DFT results

Within r2SCAN, FeCo3Ni8 in P-31m is found to have a shear modulus of 96.9 GPa, a Young's modulus E of 253 GPa, a Poisson's ratio of 0.31, a density of 9.12 g/cm³, a bulk modulus (K) of 218 GPa and an A^U of 0.28.

Within r2SCAN, YPd6Ga in P4/mmm is found to have a shear modulus of 46.5 GPa, a Young's modulus E of 127 GPa, a Poisson's ratio of 0.36, a density of 10.4 g/cm³, a bulk modulus (K) of 153 GPa and an A^U of 1.4.